Computed values

Compound  Symmetry  Method  Result
NbCo4Pt  F-43m, #216  DFT (r2SCAN)  nearest neighbours (Co–Co) 2.36 Å; nearest neighbours (Co–Pt) 2.78 Å; nearest neighbours (Nb–Co) 2.78 Å
Ba3LaAg4  P4/mmm, #123  DFT (r2SCAN)  nearest neighbours (Ag–Ag) 3.17 Å; nearest neighbours (La–Ag) 3.25 Å; nearest neighbours (Ba–Ag) 3.49 Å
Ti6ON  P-31c, #163  DFT (r2SCAN)  nearest neighbours (Ti–N) 2.09 Å; nearest neighbours (Ti–O) 2.11 Å
Ba5P4  Pnma, #62  r²SCAN+rVV10  nearest neighbours (P–P) 2.30 Å; nearest neighbours (Ba–P) 3.18 Å
Cu6ZnSn  P-6m2  DFT (r2SCAN)  nearest neighbours (Cu–Cu) 2.51 Å; nearest neighbours (Cu–Zn) 2.63 Å; nearest neighbours (Cu–Sn) 2.65 Å
PbBiBS4  P21, #4  r²SCAN+rVV10  nearest neighbours (B–S) 1.80 Å; nearest neighbours (Bi–S) 2.57 Å; nearest neighbours (Pb–S) 2.79 Å
SrLaIn  P3m1, #156  DFT (r2SCAN)  nearest neighbours (La–In) 3.27 Å; nearest neighbours (Sr–In) 3.28 Å; nearest neighbours (Sr–Sr) 3.77 Å
Fe5Si3  Im-3m  DFT (r2SCAN)  nearest neighbours (Fe–Fe) 2.38 Å; nearest neighbours (Fe–Si) 2.38 Å